Calculated properties

layered hexagonal (held flat) AlN with In on 33.3% of the cation sites (clamped to the wurtzite phase's (0001) plane at +1% biaxial strain, one quasi-random Al32In16N48 cell) was studied in r2SCAN+rVV10, where its volume per cation site equals 22.38 Å³, its c/a ratio equals 1.473 and its mean in-plane stress (positive if tensile) equals -19.3 GPa.
polar o-Hf0.5Zr0.5O2 with 3.12% of the cations replaced by Ca and 1.56% of the O sites left vacant as compensation (uniform switching with polar-spacer interchange, (001) film, ε_biax = +3%, one quasirandom Zr16Hf15CaO63 cell) was studied in r2SCAN+rVV10, where its volume per cation site (at the transition state) equals 35.26 Å³ and its calculated band gap (at the transition state) equals 4.0 eV.
non-polar orthorhombic (Pbcn) Hf0.5Zr0.5O2 with Ti on 25% of the cation sites (stress-free, one quasi-random Hf12Zr12Ti8O64 cell) was studied in r2SCAN+rVV10, where its volume per cation site equals 35.05 Å³.
polar o-Hf0.5Zr0.5O2 with 6.25% of the cations replaced by Sc and 1.56% of the O sites left vacant as compensation ((001) film, εxx = εyy = -3%, single SQS cell (Hf15Zr15Sc2O63), lowest unconstrained switching pathway found, 32 f.u. switched) was studied in r2SCAN+rVV10, where its volume per cation site (at the transition state) equals 32.24 Å³ and its calculated band gap (at the transition state) equals 3.8 eV.
wurtzite Al0.75Sc0.25N with Be on 18.8% of the cation sites and compensating vacancies on 6.25% of the N sites (σ = 0, Al27Sc12Be9N45 SQS (one configuration), lowest path found for P reversal of 48 f.u., no constraint on the path) was studied in r2SCAN+rVV10, where its volume per cation site (at the transition state) equals 22.04 Å³, its c/a ratio (at the transition state) equals 1.526 and its calculated band gap (at the transition state) equals 2.2 eV.
(Sr, Sn)-codoped w-AlN with Sr on 12.5% and Sn on 12.5% of cation sites (relaxed lattice parameters and positions (zero stress), one Al36Sr6Sn6N48 SQS, no configurational averaging) was studied in r2SCAN+rVV10, where its volume per cation site equals 23.95 Å³, its c/a ratio equals 1.599 and its mean internal parameter u equals 0.3823.
wz-GaN with a cation-site B concentration of 4.17% ((0001) film, εxx = εyy = 0%, single SQS cell (Ga46B2N48), lowest unconstrained switching pathway found, 48 f.u. switched) was studied in r2SCAN+rVV10, where its volume per cation site (at the transition state) equals 22.48 Å³, its c/a ratio (at the transition state) equals 1.660 and its calculated band gap (at the transition state) equals 2.4 eV.
wz-AlN with a cation-site Lu concentration of 33.3% ((0001) film, εxx = εyy = -1%, single SQS cell (Al32Lu16N48), lowest unconstrained switching pathway found, 48 f.u. switched) was studied in r2SCAN+rVV10, where its volume per cation site (at the transition state) equals 24.44 Å³, its c/a ratio (at the transition state) equals 1.602 and its calculated band gap (at the transition state) equals 3.2 eV.
Within r2SCAN+rVV10, wz-Al0.75Sc0.25N with a cation-site Y concentration of 8.33% ((0001) thin film, in-plane biaxial strain +3%, one Al32Sc12Y4N48 quasirandom supercell, homogeneous ferroelectric switching along the path through the planar h-BN-like configuration) is found to have a volume per cation site (at the transition state) of 21.94 Å³, a c/a ratio (at the transition state) of 1.309 and a calculated band gap (at the transition state) of 1.9 eV.
wz-GaN with a cation-site Lu concentration of 16.7% ((0001) film, εxx = εyy = -1%, single SQS cell (Ga40Lu8N48), lowest unconstrained switching pathway found, 48 f.u. switched) was studied in r2SCAN+rVV10, where its volume per cation site (at the transition state) equals 24.34 Å³, its c/a ratio (at the transition state) equals 1.664 and its calculated band gap (at the transition state) equals 2.1 eV.
polar orthorhombic (Pca21) HfO2 with Zr on 75% of the cation sites, with the dopants filling adjacent cation planes in turn, normal to the polar phase's a axis (stress-free, Zr24Hf8O64 cell, uniform polarization reversal with the polar and spacer layers swapping roles) was studied in r2SCAN+rVV10 (remark: another path to the same state is lower), where its volume per cation site (at the transition state) equals 36.09 Å³ and its calculated band gap (at the transition state) equals 5.2 eV.
wurtzite-type Al0.75Sc0.25N doped with beryllium on 8.33% of the cation sites and oxygen on 8.33% of the anion sites (relaxed lattice parameters and positions (zero stress), one Al32Sc12Be4N44O4 SQS, no configurational averaging) was studied in r2SCAN+rVV10, where its volume per cation site equals 22.18 Å³, its c/a ratio equals 1.539 and its mean internal parameter u equals 0.3886.
Within r2SCAN+rVV10, polar o-HfO2 with 12.5% of the cations replaced by Gd and 3.12% of the O sites left vacant as compensation ((111) film, +2% biaxial strain, one Hf28Gd4O62 SQS) is found to have a volume per cation site of 34.73 Å³, a mean polar displacement of the anions from their fluorite sites of 0.220 Å and a mean in-plane stress (positive if tensile) of 5.5 GPa.
Within r2SCAN+rVV10, monoclinic (P21/c) HfO2 with Ce on 6.25% of the cation sites (clamped to the polar phase's (111) plane at 0% biaxial strain, in its own lowest orientation, one quasi-random Hf30Ce2O64 cell) (remark: the monoclinic phase is strongly distorted) is found to have a volume per cation site of 35.32 Å³ and a mean in-plane stress (positive if tensile) of 2.3 GPa.
h-BN-like Al0.75Sc0.25N with 16.7% Ga substitution on the cation sublattice, layers constrained to be planar (relaxed lattice parameters and positions (zero stress), one Al28Sc12Ga8N48 SQS, no configurational averaging) was studied in r2SCAN+rVV10, where its volume per cation site equals 21.60 Å³ and its c/a ratio equals 1.270.
halite-type Ga0.75Sc0.25N with gadolinium replacing 8.33% of the host cations (relaxed lattice parameters and positions (zero stress), one Ga32Sc12Gd4N48 SQS, no configurational averaging) was studied in r2SCAN+rVV10, where its volume per cation site equals 21.08 Å³.